First-principles data

r2SCAN+U gives Mn4Ta2O9 (P-3c1) a volume of 12 Å³ per atom.

r2SCAN+U predicts that CrFeO9PRbTlV (C2/m, #12) has a volume of 15 Å³ per atom.

r2SCAN+U gives Cr2HoO5 (P21/c, #14) a volume of 11 Å³ per atom.

GGA-PBEsol predicts that Al2Cr3Mn (P4mm, #99) has a volume of 12 Å³ per atom.

r2SCAN+rVV10 predicts that HfSe (Pnma, #62) has a volume of 20 Å³ per atom.

r²SCAN predicts that AuSbO4 (C2/c) has a volume of 13 Å³ per atom.

r²SCAN predicts that B2Fe8MgTh (P6/mmm, #191) has a volume of 13 Å³ per atom.

r²SCAN predicts that Ge3Pd2V (Pnma, #62) (no spin) has a volume of 16 Å³ per atom.

r²SCAN predicts that VZnC (P3m1) has a volume of 11 Å³ per atom.

r²SCAN gives Sr2AlS3 (P2/c) a volume of 26 Å³ per atom.

r²SCAN predicts that Sr2Ga3Si4 (C2/m) has a volume of 24 Å³ per atom.

r²SCAN gives SiTi2Zn3 (Fmmm, #69) a volume of 15 Å³ per atom.

r2SCAN+U gives CrNbO4 (I41md) a volume of 11 Å³ per atom.

r²SCAN predicts that FePd7 (I4/mmm) has a volume of 15 Å³ per atom.

r²SCAN predicts that CoSi2Sn (P4/mmm, #123) has a volume of 17 Å³ per atom.

r²SCAN predicts that Ag2As4SiZn3 (P-1, #2) has a volume of 21 Å³ per atom.

r2SCAN+U predicts that BCoO6W (P-1, #2) has a volume of 10 Å³ per atom.

r²SCAN gives CuFeMn2N (P4/mmm, #123) a volume of 12 Å³ per atom.

r2SCAN+rVV10 predicts that GeSb2Se5 (P-1) has a volume of 28 Å³ per atom.

r2SCAN+rVV10 predicts that Cr2GeTe3 (P21/m, #11) has a volume of 25 Å³ per atom.

r2SCAN+rVV10 predicts that RuPoBr6 (P-31c) has a volume of 31 Å³ per atom.

r2SCAN+U predicts that Nb2VO4 (Pbcn) has a volume of 11 Å³ per atom.

r²SCAN gives Mg3MoN4 (C2) a volume of 10 Å³ per atom.

r²SCAN gives Ba2P4V (I-42d, #122) a volume of 27 Å³ per atom.